hybrid DFT (HSE06) predicts that Sc on Hf's site next to a vacancy of O in HfZrO4 (Pc) (on the O site with 2 Hf + 2 Zr neighbours at a mean 2.19 Å, net spin 1 μB at charge -2 and 0 μB at charge -3, in a metastable form at charge -3) (remark: the pair isn't bound at some charges; such values missed their lab check) has a relaxation energy (charge -2, from the geometry of charge -3) of 0.74 eV, a Huang Rhys factor (charge -2, from the geometry of charge -3) of 17, an effective phonon energy (charge -2, along the -2/-3 configuration coordinate) of 33 meV, a relaxation energy (charge -3, from the geometry of charge -2) of 0.62 eV, a Huang Rhys factor (charge -3, from the geometry of charge -2) of 14 and an effective phonon energy (charge -3, along the -2/-3 configuration coordinate) of 32 meV.
G0W0@ωB97X-D3(BJ)//ωB97X-D3(BJ) gives gaseous SF2Cl (name: chlorodifluorosulfur) (remark: not checked against measurements) a binding energy of occupied level 7 (counted from the highest, with levels of like energy grouped) of 15.7 eV, a binding energy of occupied level 8 (counted from the highest, with levels of like energy grouped) of 16.4 eV, a binding energy of occupied level 9 (counted from the highest, with levels of like energy grouped) of 16.5 eV, a binding energy of occupied level 10 (counted from the highest, with levels of like energy grouped) of 18.0 eV, a binding energy of occupied level 11 (counted from the highest, with levels of like energy grouped) of 18.6 eV and a binding energy of occupied level 12 (counted from the highest, with levels of like energy grouped) of 18.9 eV.
ωB97M-V/SMD//B3LYP-D4 with no outer waters gives the aqueous conversion of [TaO(C2H4NO2)(OH)3]⁻ (distorted octahedral, singlet, ligand bound by 1 O on N and 1 carbonyl O, protonated at amide N) to [Ta(C2H4NO2)(OH)5]⁻ (pentagonal bipyramidal, singlet, ligand bound by 1 O on N and 1 carbonyl O, protonated at amide N) (balanced by liquid water; ligand, in any protonation state: acetohydroxamate) (remark: not checked against measurements) a standard Gibbs energy change at 25 °C of 27.0 kJ/mol.
DFT (r2SCAN) predicts that an In atom (bonded to 5 O; 3.52 Å from the defect) at interstitial H (charge -1; as H on metal; nearest metals Ga at 1.5 Å, Ga at 2.7 Å, Ga at 2.9 Å, In at 3.2 Å and Ga at 3.3 Å) in amorphous indium-gallium oxide (1:5 In:Ga) (remark: such values missed their lab check, which had only other elements; a learned potential made the glass; usually not the lowest form at this charge; includes a lasting rearrangement of the glass) has a quadrupole coupling C_Q of ¹¹⁵In of -239 MHz and a field-gradient asymmetry η of 0.81.